Crystal & Symmetry & Functional & Result & experiment \\
\hline
AgIO3 (silver iodate) & P21/c & r2SCAN & heat of formation -0.29 eV per atom & AgIO3 (orthorhombic, Pca21): formation enthalpy = -169 kJ/mol, or -0.35 eV/atom (298 K) \\
Si2H6S & P42nm & HSE06 & calculated electronic band gap 5.47 eV & - \\